Calculated properties

F-terminated m-HfO2(-111) (18.3 F nm⁻²), reaction HfH2* + 2 F* → Hf vacancy + HfH2F2(g) at a top Hf atom (originally bonded to 6 F; already out on the surface, 6.3 Å from its lattice site), in a rebuilt form of the surface, 1.31 nm² cell
functional: r2SCAN+rVV10
remark: not checked against measurements; includes a rearrangement of the surface; the surface has many rebuilt forms, and lower ones may exist; the surface is metastable, as it has a lower form
desorption energy (E_des) of the etch product: 2.85 eV

gas-phase abstraction NbH3Cp2 + CH3 → NbH2Cp2 + CH4
functional: ωB97X-D3(BJ)
Nb–H bond distance (reacting bond, first reactant): 1.74 Å
MBO of the reacting Nb–H bond in reactant 1: 0.85
Hirshfeld atomic charge on niobium in reactant 1: 0.41 e

amorphous phase of As2Se3, reaction Se-Se + H2O → Se-OH + H-Se of one molecule with one Se-Se bond, at one 2.37 Å bond picked as typical, with the attacked Se bonded to 1 Se and 1 As, and the leaving Se to 1 Se and 1 As at an angle of 101° to the bond
functional: PBE0-D3(BJ) on r2SCAN+rVV10 geometries
remark: not checked against measurements; a learned potential made the glass
energy of the pre-reaction complex relative to the gas-phase molecule and the bare glass: -0.25 eV

reaction Ir(C2H4)2(acac)* → Ir(C2H4)(acac)* + C2H4* on Ir(111) precovered with 15.5 Zn per nm², 1.61 nm² cell, acac: acetylacetonate
functional: optB88-vdW//rev-vdW-DF2
remark: the same calculation in rev-vdW-DF2 missed its lab check on clean surfaces' barriers; it binds differently on the clean surface; the clean surface's value is doubtful
ΔΔE_TS (covered − clean, each vs. gas phase): 1.79 eV